{"compound": "gas-phase reaction e + CuCl(NH3) → Cu(NH3) + Cl⁺ + 2e", "method": "B2GP-PLYP-D3(BJ)//ωB97X-D3(BJ)", "remark": "not checked against measurements", "minimum energy thermochemically required for the reaction at 0 K [eV]": 17.87}
{"compound": "SiIN(C(CH3)(NCH(CH3)2))(CH(CH3)2) adsorbed on Co/Si-terminated CoSi(100)", "method": "r2SCAN+rVV10//rev-vdW-DF2", "remark": "the same calculation in rev-vdW-DF2 missed its lab check; the slab's lower magnetic state isn't used", "ΔE_f (references: CH4(g), NH3(g), SiH4(g), HI(g), H2(g)) [eV]": 3.76}
{"compound": "the reaction Rh(CH3)(PF3)2* + H* → Rh(PF3)2* + CH4* on Rh(211)", "method": "r2SCAN+rVV10//rev-vdW-DF2", "remark": "this method puts whole depositions too far uphill; the slab's lower magnetic state isn't used", "energy change of the surface reaction, each species adsorbed on its own [eV]": -0.28}
{"compound": "single layer of In2S3 adopting an α-In2Se3-type lattice", "system": "relaxed from an initially polar configuration at a biaxial strain of +4%, lower cations in fourfold and upper cations in sixfold coordination", "method": "HSE06 on r2SCAN+rVV10 geometries", "remark": "not checked against measurements", "valence-band maximum (VBM) at K vs. vacuum above the slab [eV]": -7.816, "conduction band minimum at Γ relative to the top vacuum level [eV]": -6.020}
{"compound": "orthorhombic Si2ON2", "space_group": "#36", "system": "gold interstitial defect", "method": "r2SCAN with HSE06 band edges", "remark": "a lower state may be missing; the carriers may be the host's own; such peaks were too low in GaN", "PL band maximum ħω_max for radiative capture of a VBM hole in charge state 0 [eV]": 2.62}
{"compound": "gas-phase reaction [Lu(OiPr)3]2 → 2 Lu(OiPr)3", "method": "a collision-limit estimate on r2SCAN-D4//PBE0-D3(BJ)", "remark": "not checked against measurements", "maximum possible log10 k∞ at 200 °C, k∞ in s⁻¹": -10.7, "maximum possible log10 k∞ at 300 °C, k∞ in s⁻¹": -4.6, "maximum possible log10 k∞ at 400 °C, k∞ in s⁻¹": -0.3}
{"compound": "AlN(0001), with NH2 on three in four of the top Al atoms and NH3 on the rest, carrying the product of N-H* + MoOCl4 → N-MoOCl3* + HCl", "system": "H2 adsorbed, 1.00 nm² cell", "method": "r2SCAN+rVV10", "remark": "not checked against measurements; the polar slab has an unscreened field; the precursor's own reaction is doubtful; the reference surface relaxed to a lower form", "molecular E_ads, negative for exothermic adsorption [eV]": -0.07}
{"compound": "orthorhombic CaPdIn2", "space_group": "#63", "system": "DFT-r2SCAN optimised structure, a_0 < c_0 < b_0", "method": "HSE06 + Boltzmann transport with a constant relaxation time", "remark": "the same calculation in r2SCAN missed its lab check on Hall coefficients for a constant mean free path; a component's sign depends on the scattering that is assumed", "ordinary R_H at 295 K (H ∥ a, low-field limit, negative if electron-like) [×10⁻¹⁰ m³/C]": -0.771, "ordinary low-field Hall coefficient R_H for B ∥ b at 295 K (negative for electrons) [×10⁻¹⁰ m³/C]": 2.44, "295 K low-field ordinary Hall coefficient (B along c, electrons negative, holes positive) [×10⁻¹⁰ m³/C]": 1.39, "orientation-averaged normal Hall coefficient at 295 K (low field, negative for n-type conduction) [×10⁻¹⁰ m³/C]": 1.02}
{"compound": "amorphous Al2O3 with 7.2 OH per nm²", "system": "GaCl3 adsorbed on a full inhibitor layer of (dimethylamino)trimethylsilane (bound by SiMe3(NMe2) + H* → SiC3H9* + C2H7N; 2.7 per nm²), 1.11 nm² cell", "method": "rev-vdW-DF2//r2SCAN+rVV10", "remark": "not checked against measurements; one patch of a glass that a learned potential made; the slab has a lower form", "molecular E_ads, negative for exothermic adsorption [eV]": -1.05}
{"compound": "orthorhombic TaPd2", "space_group": "#71", "method": "HSE06", "remark": "not checked against measurements", "Fermi surface area (both spin channels included) [Å⁻²]": 31.6, "average Fermi velocity [×10⁵ m/s]": 7.04, "density of states at the Fermi level [states/(eV atom)]": 0.484}
{"compound": "gaseous tris(dimethylamido)gallium (Ga(NMe2)3)", "system": "Ga atom (bonded to 3 N), isolated molecule", "method": "r2SCAN ΔSCF on r2SCAN+rVV10 geometries", "remark": "its lab check passed, but lacked some of these elements", "Ga 2p3/2 CLS (ref. Ga bound to 3 C in GaMe3 gas) [eV]": -0.55, "initial-state part of the Ga 2p3/2 shift (relative to Ga bonded to 3 C in gaseous GaMe3) [eV]": -0.25, "final-state (screening) part of the Ga 2p3/2 shift (relative to Ga bonded to 3 C in gaseous GaMe3) [eV]": -0.30}
{"compound": "Ce-doped tetragonal Hf0.5Zr0.5O2 (P42/nmc) with 6.25% of the cation sites substituted", "system": "Hf15Zr15Ce2O64 SQS supercell, one configuration, matched to the polar phase's (111) plane at 0% biaxial strain, own lowest-energy orientation", "method": "HSE06 on r2SCAN+rVV10 geometries", "remark": "not checked against measurements", "offset of the highest occupied level from that of the polar Pca2_1 film, aligned at the anions [eV]": -0.20, "ΔE_CBM vs polar Pca21 film (anion alignment) [eV]": 0.09}
{"compound": "gaseous ZnMe(OCH2CF3)", "system": "name: methyl(2,2,2-trifluoroethoxo)zinc", "method": "binary-encounter-Bethe (BEB) theory on Hartree-Fock orbitals with an ωB97M-V threshold", "remark": "not checked against measurements", "total EI cross section (100 eV) [Å²]": 13.1, "total EI cross section (200 eV) [Å²]": 11.7, "total EI cross section (500 eV) [Å²]": 7.69, "total EI cross section (1000 eV) [Å²]": 4.92}
{"compound": "aqueous conversion of [Al(C3H6NO3)(H2O)4]²⁺ (octahedral, singlet, ligand bound by 1 amine N and 1 carboxyl O, protonated at alcohol O) to [Al(C3H7NO3)(OH)(H2O)4]²⁺ (octahedral, singlet, ligand bound by 1 carboxyl O, protonated at alcohol O and amine N)", "system": "balanced by liquid water; ligand, in any protonation state: L-serinate", "method": "LC-ωPBE-D3(BJ)/SMD//B3LYP-D4 with no outer waters", "remark": "not checked against measurements", "Gibbs energy change under standard-state conditions at 25 °C [kJ/mol]": 13.8}
{"compound": "hydroxylated m-HfO2(-111) (2.3 terminal OH nm⁻², 2.3 bridging OH nm⁻²)", "system": "reaction O-H* + O-HfI3* → (O)2HfI2* + HI (later ligand exchange; following O-H* + HfI4 → O-HfI3* + HI; the grafted Hf is bonded to two O and one OH of the surface), 1.31 nm² supercell", "method": "r2SCAN+rVV10", "ZPE correction to E_a [eV]": -0.16, "zero-point vibrational energy (ZPVE) correction to the reaction energy for forming the separated products [eV]": -0.17}
{"compound": "clean InP(110) with adsorbed CH4", "system": "molecular adsorption, coverage 0.68 nm⁻²", "method": "HSE06-D3//r2SCAN+rVV10", "remark": "the same calculation in r2SCAN+rVV10 missed its lab check", "adsorption energy (negative if bound) [eV]": -0.25}
{"compound": "gas-phase DEA reaction GeCl3(NiPr2) + e⁻ → GeCl2(NiPr2) + Cl⁻", "method": "PBE0-D3(BJ)//ωB97X-D3(BJ)", "remark": "not checked against measurements", "minimum energy thermochemically required for the reaction at 0 K [eV]": 0.18}
{"compound": "N dangling bond (backed by three Si) near the interface of Si3N4 on Si(111)", "system": "5.2 Å into the amorphous Si3N4 from interface 1, total charge 0, reaction: N• + H2 → N-H + H", "method": "HSE06", "remark": "one path at one site in one model; not checked against measurements", "backward barrier [eV]": 0.32}
{"compound": "bare W(110) versus amorphous TiO2 with 4.1 OH per nm²", "system": "initial uptake of tetrakis(dimethylamido)hafnium after the inhibitor acetylacetone (enol) (100 Pa; a full layer wherever it stays), precursor at 10 Pa", "method": "transition-state theory on r2SCAN+rVV10 (no better than guessing on published processes)", "remark": "this method missed its lab check on sticking probabilities; first steps on ideal surfaces, not a film's selectivity; one patch of a glass that a learned potential made; this approach missed its lab check on selectivity; uptake on W(110) may be too high", "log10 of the uptake rate ratio of W(110) to TiO2 at 150 °C": -16.5}
{"compound": "atomic F adsorbed on W(110)", "method": "detailed balance with unit sticking on optB88-vdW//rev-vdW-DF2", "remark": "the same calculation in rev-vdW-DF2 missed its lab check on binding energies", "log10 of the rate constant for desorption in s⁻¹ at 200 °C": -39.0, "log10 of the rate constant for desorption in s⁻¹ at 300 °C": -29.6, "log10 of the rate constant for desorption in s⁻¹ at 400 °C": -23.1}
{"compound": "fluorinated β-Ga2O3(010), θ(F) = 11.6 nm⁻²", "system": "reaction Ga(acnac)2* + F* → Ga vacancy + GaF(acnac)2(g) (acnac = 4-iminopent-2-en-2-olate) at a top Ga atom (originally bonded to 3 F and 2 O), 1.37 nm² supercell", "method": "ωB97M-V//r2SCAN+rVV10", "remark": "not checked against measurements; a state may be metastable; the surface is metastable, as it has a lower form", "etch product desorption energy [eV]": 5.56}
{"compound": "*CNH → *CN + *H on the Al/Sc-terminated Al3Sc(111) facet", "method": "rev-vdW-DF2", "remark": "not checked against measurements; the surface itself rearranges", "energy change of the surface reaction, each species adsorbed on its own [eV]": -0.52}
{"compound": "the gas-phase dissociative electron attachment e⁻ + CClBr → CCl⁻ + Br", "method": "r2SCAN-D4//ωB97X-D3(BJ)", "remark": "not checked against measurements", "minimum energy thermochemically required for the reaction at 0 K [eV]": 1.35}
{"compound": "pristine NiAl(110)", "system": "surface Al atom (bonded to 6 Ni and 4 Al, and to O of the adsorbate; 0.1 Å above the adsorbate-free surface's top heavy atom) beside intact adsorbed H2O, adsorption density 1.08 nm⁻²", "method": "PBEsol ΔSCF on r2SCAN+rVV10 geometries", "remark": "its lab check passed, but had no case like this", "binding energy offset of the aluminum 2p3/2 photoemission peak from the substrate's own peak [eV]": 0.42}
{"compound": "monoclinic ordered Sc0.125Al0.875N", "space_group": "#8", "system": "zinc dopant on a scandium site, ordered phase of the alloy", "method": "HSE06", "remark": "the host's gap may be too narrow; not checked against measurements", "(0/-1) charge transition level above the VBM [eV]": 1.11, "(0/-1) charge transition level below the CBM [eV]": 4.27}
{"compound": "the reaction SiHCH3* → CH3* + SiH* on Ni-terminated δ-Ni2Si(100) (axes b < a < c)", "method": "optB88-vdW//rev-vdW-DF2", "remark": "the same calculation in rev-vdW-DF2 missed its lab check", "E_a from the adsorbed reactant [eV]": 0.99}
{"compound": "amorphous oxide with a metal composition of In:Ga:Zn = 3:1:2", "system": "Zn atom (bonded to 4 O at 1.87 to 2.02 Å), quenched, defect-free, sample ID 2", "method": "r²SCAN", "remark": "such values missed their lab check; a learned potential made the glass", "⁶⁷Zn NQCC (C_Q) [MHz]": -30.4, "quadrupole asymmetry parameter η": 0.87}
{"compound": "single gas-phase pair of neutral Fe and Xe atoms", "system": "lowest state identified, negative values mean the xenon end is negative", "method": "scalar-relativistic r2SCAN", "permanent dipole moment (PDM) at R = 1.3 Å [D]": -0.95, "permanent dipole moment (PDM) at R = 1.4 Å [D]": -1.16, "permanent dipole moment (PDM) at R = 1.5 Å [D]": -1.17, "permanent dipole moment (PDM) at R = 1.6 Å [D]": -1.05, "permanent dipole moment (PDM) at R = 1.8 Å [D]": -0.50, "permanent dipole moment (PDM) at R = 2 Å [D]": 3.91}
{"compound": "a W vacancy in a stack of monoclinic HfO2(010) between W(110) electrodes", "system": "in the electrode's outer plane at interface 1, at a site bonded to 2 O + 8 W, 9.4×10¹³ per cm²", "method": "LAK", "remark": "one site in one model; far spins add noise; not checked against measurements", "formation energy at the electrode's Fermi level (against bcc W) [eV]": 0.38}
{"compound": "gaseous Hf(OtBu)3", "system": "name: tris(tert-butoxo)hafnium", "method": "ωB97X-D3(BJ)", "center-to-ligand Hf-O separation [Å]": 1.927, "minimum O-Hf-O angle [deg]": 119, "max. bond angle O-Hf-O [deg]": 120}
{"compound": "baddeleyite (ZrO2)", "system": "nitrogen dopant on an oxygen site adjacent to a vacancy on the oxygen sublattice, charge 0, spin 1/2, on the O site with 4 Zr at a mean 2.21 Å and the O site with 3 Zr at a mean 2.09 Å, about C1 symmetry, nucleus: Zr with 5 O at 2.09 to 2.18 Å and 1 N at 2.12 Å, 4.14 Å from the atom with the most spin", "method": "DD-PBE0 on HSE06 geometries", "N↑ − N↓ in the atom's Voronoi cell [electrons]": 0.172}
{"compound": "rutile TiO2 with 2 Y_Ti and 1 V_O per 8-f.u. cell", "system": "epitaxial (110) film at 0% biaxial strain, lowest in energy of the configurations tested, Imm2", "method": "r2SCAN+rVV10", "remark": "not checked against measurements; for one orientation of the dopants", "E(strained) − E(stress-free) [meV per formula unit]": 0.0, "average biaxial stress (+ tensile, − compressive) [GPa]": 0.0}